{"compound": "α-cristobalite SiO2(101) with 4.9 single silanols per nm²", "system": "band of the bend of OH bonded to Hf and O (mixed with the torsion of OH bonded to Si; bend of OH bonded to Hf and Si; the lower in wavenumber of 2 such; 2 modes per cell) at the reacting site after the step O-HfCl3* + H2O2 → O-HfCl2(OOH)* + HCl (earlier: HfCl4 binds at O-H and loses Cl as HCl), 1.6 nm² cell", "method": "PBEsol", "remark": "not checked against measurements; the product may have lower forms; less sure, as it couples to atoms that were held; rough, from few k-points", "in-plane IR intensity per cell (x + y) [km/mol]": 170}